BEEF-vdW predicts that the (110) surface plane of Pt4Ni in I4/m (thickness t = 12.9 Å) has a theoretical Eg of 0.0 eV. r2SCAN meta-GGA predicts that Cs2Po5 in C2/m has an electronic density of states near the Fermi level (within about 0.2 eV) of 0.074 states/eV per atom. r2SCAN meta-GGA gives the point defect V_Ge^0 in Ca3Au4Ge2 in C2/m (36-atom cell, μi = μi(pure element)) a defect formation energy of 1.1 eV. HSE06 hybrid DFT gives the point defect V_Ge^0 (site 9 of 11) in ordered Sn0.25Ge0.6875Si0.0625 in P3m1 (48-atom cell, μi = μi(pure element)) (remark: doubtful: it includes the strain energy of another functional's geometry) a defect formation energy of 1.7 eV. v2-sregTM gives a neutral Ar interstitial in Ti10Al3Sb3 in P-62m (32-atom cell) an electronic density of states near the Fermi level (within about 0.4 eV) of 0.764 states/eV per atom. DFT (PBEsol) predicts that Cu substituting for Fe (next to 1 Fe, 7 Ru and 6 V) in V2Ru3Fe3 in R3m (1 in 12) has an a-axis lattice constant of 4.133 Å, a unit-cell parameter c of 20.27 Å, a mean dopant-site bond length (CN = 14) of 2.712 Å and a relative variation of the volume per atom of -0.225 %. r²SCAN+D3(BJ) predicts that a neutral Hf-on-Sn antisite (site 1 of 2) in HfSnS4 in P3m1 (48-atom cell) has an average outward relaxation of the first-neighbor shell around the defect of -0.005 Å and a displacement d_max of the most displaced host atom of 0.016 Å. HSE06 hybrid DFT gives TiRu6Si5 in Cmmm an electronic density of states near the Fermi level (within about 0.4 eV) of 0.096 states/eV per atom.